Calculated properties

Calculations on a (11-20)-oriented surface of BeZn3S3Se [R3m] (t_film = 9.4 Å) with GGA-PBEsol yield a surface energy of 0.4 J m-2.
Calculations on a (1 0 0)-oriented surface of Co2NiSi6 [I4/mmm] (t_film = 7.5 Å) with SevenNet-l3i5 (machine-learned potential) (remark: doubtful: the cell's symmetry or starting geometry may have kept it from a lower structure) yield a surface energy of 1.5 J m-2.